Be2ZnTe3 [Cc, No. 9], neutral Be vacancy (V_{Be}) (site 2 of 2), pure-element reservoirs, 36-atom supercell; DFT-r2SCAN; E_f 2.4 eV
Hf2Pt2S3Se5, neutral Se vacancy (site 3 of 3) in a sheet, 36-atom cell, from the pure elements; DFT-HSE06; E_f 1.7 eV
Rh2Pt [I4/mmm], neutral Pt-on-Rh antisite, 27-atom cell, Pt-rich; DFT-r2SCAN; E_f 0.0 eV
Nb3MoS7Se [R3m], neutral S vacancy (site 7 of 7), 36-atom cell, from the pure elements; rVV10; E_f 2.5 eV
Cu2InAlO4 [C2/m], neutral Al vacancy, 32-atom cell, from the pure elements; DFT-r2SCAN (remark: doubtful); E_f 9.0 eV
InGa6AlN8 [P3m1, No. 156], neutral N vacancy (V_{N}) (site 7 of 8), pure-element reservoirs, 48-atom supercell; r2SCAN+D4; E_f 4.3 eV
VIrO5 [C2/c, No. 15], neutral vanadium vacancy (Vac_{V}), pure-element reservoirs, 28-atom supercell; DFT-HSE06 (remark: doubtful: it includes the strain energy of another functional's geometry); E_f 11.0 eV
Cu9Zn2Ge [P4/mmm, No. 123], neutral Ge vacancy (V_{Ge}), pure-element reservoirs, 48-atom supercell; DFT-PBEsol; E_f 1.2 eV
Zr2Ir3PtSi4 [P-4m2, No. 115], neutral Zr self-interstitial (Zr_{i}), pure-element reservoirs, 30-atom supercell; DFT-r2SCAN; E_f 4.6 eV
MgPb2SnSe4 [P-1, No. 2], neutral Se vacancy (V_{Se}) (next to 1 Mg, 3 Pb and 2 Sn), pure-element reservoirs, 32-atom supercell; DFT-HSE06; E_f 2.4 eV
Sn5S8Se2 [P-3m1], neutral Se-on-S antisite (site 1 of 4), 45-atom cell, from the pure elements; rVV10; E_f 0.3 eV
In6NPAs4 [C2, No. 5], neutral As vacancy (V_{As}) (site 2 of 4), pure-element reservoirs, 36-atom supercell; DFT-PBEsol; E_f 2.2 eV
Nb2VO6 [P42/mnm, No. 136], neutral Nb vacancy (Vac_{Nb}), pure-element reservoirs, 36-atom supercell; DFT-r2SCAN (remark: not the ground state); E_f 4.7 eV
MgIrRhAl [F-43m, No. 216], neutral Ir on the Mg site (Ir_{Mg}), pure-element reservoirs, 32-atom supercell; r2SCAN-L (remark: doubtful: it includes the strain energy of another functional's geometry); E_f 2.1 eV
Mg3Cd3S2Se4 [Cm, No. 8], neutral S on the Se site (S_{Se}) (site 2 of 4), pure-element reservoirs, 36-atom supercell; MACE-MPA-0 (machine-learned potential); E_f -0.2 eV
TaNb4Ge3 [C2/c, No. 15], neutral Nb on the Ta site (Nb_{Ta}), pure-element reservoirs, 32-atom supercell; DFT-r2SCAN; E_f -0.2 eV
Hf4C3S [R-3m, No. 166], neutral C on the S site (C_{S}), pure-element reservoirs, 32-atom supercell; DFT-r2SCAN; E_f 2.2 eV
MgCd4S2Se3 [Cm, No. 8], neutral S vacancy (V_{S}) (next to 4 Cd), pure-element reservoirs, 30-atom supercell; DFT-r2SCAN; E_f 3.1 eV
Mg2Cd2HgTe5 [C2, No. 5], neutral Mg vacancy (V_{Mg}), pure-element reservoirs, 30-atom supercell; DFT-HSE06 (remark: doubtful: it includes the strain energy of another functional's geometry); E_f 4.5 eV
Tl2SeCl2Br4 [I4/m, No. 87], neutral Se vacancy (V_{Se}), pure-element reservoirs, 36-atom supercell; DFT (LDA) (remark: doubtful: it includes the strain energy of another functional's geometry); E_f 3.1 eV
CaNi4Al8 [C2/m, No. 12], neutral interstitial H atom (H_{i}), pure-element reservoirs, 26-atom supercell; DFT-PBEsol; E_f 0.1 eV
B6P3AsSb2 [Cm, No. 8], neutral As on the B site (As_{B}) (next to 1 P), pure-element reservoirs, 36-atom supercell; PET-OMat-S (machine-learned potential); E_f 2.9 eV
TiNbSi4 [C2/m], neutral Nb vacancy, 36-atom cell, from the pure elements; DFT-PBEsol; E_f 1.8 eV
In4Al2P3As3 [R3], neutral As vacancy (site 1 of 3), 24-atom cell, from the pure elements; SOGGA (remark: doubtful); E_f 1.7 eV
Cd4SnS5 [I4/mmm, No. 139], neutral Cd vacancy (V_{Cd}) (site 2 of 2), pure-element reservoirs, 50-atom supercell; DFT-PBEsol; E_f 1.0 eV
In2Ga2PAs3 [Fmm2, No. 42], neutral Ga vacancy (V_{Ga}), pure-element reservoirs, 32-atom supercell; DFT-PBEsol; E_f 3.2 eV
TiV7 [R-3m], neutral V-on-Ti antisite, 32-atom cell, Ti-rich; SevenNet-0 (machine-learned potential); E_f -0.3 eV
Hf3Se4Te2 [P3m1, No. 156], neutral Se vacancy (V_{Se}) (site 1 of 4), pure-element reservoirs, 36-atom supercell; PET-OMat-S (machine-learned potential) (remark: doubtful: it includes the strain energy of another functional's geometry); E_f 3.5 eV
BeY3CrS7 [P63, No. 173], neutral interstitial Cu atom (Cu_{i}), pure-element reservoirs, 24-atom supercell; DFT-PBEsol (remark: not the ground state); E_f 0.5 eV
YScInN3 [P4/nmm], neutral N vacancy (next to 1 In and 5 Y), 48-atom cell, from the pure elements; SevenNet-l3i5 (machine-learned potential); E_f 2.8 eV
Ti2Pt2S3Se5 [Pm, No. 6], neutral Pt vacancy (V_{Pt}) (site 2 of 2), pure-element reservoirs, 24-atom supercell; BEEF-vdW (remark: doubtful: it includes the strain energy of another functional's geometry); E_f 3.2 eV
Ir3Cu [P4/mmm, No. 123], neutral Cu vacancy (V_{Cu}), supercell of 32 atoms, under copper-rich conditions; DFT-PBEsol; E_f 1.8 eV